compound; space group; system; theory; remark; conduction band minimum below the vacuum level [eV]
Sr2V2O7; C2/m; (110) surface, 11.8 Å film; HISS+SOC; -; 1.92
ordered In0.5Ga0.5Te; P-3m1, #164; 2D sheet, 1L; optB88-vdW; doubtful; 4.20
LiRhS2(10-10) surface; P-3m1, #164; t_film = 6.2 Å; HSE06; -; 5.22
HgZn2S3; -; (11-20)-oriented slab, slab thickness of about 8 Å, indexed in the ordered cell, S atoms nearest the surface replaced with Se; PBEsol; -; 4.18
LiBaBi(100) surface; P4/nmm, #129; t_film = 7.5 Å; PBEsol; -; 2.40
Li2ZnSiS4(100) surface; I-4, #82; t_film = 8.3 Å; r²SCAN+D4; -; 2.97
HgIn4P4S(11-20) surface; R3m, #160; t_film = 6.2 Å; PBEsol; -; 4.58
Pb3Sn2SeTe4; Imm2; (100) surface, 4.5 Å film; r2SCAN; -; 3.54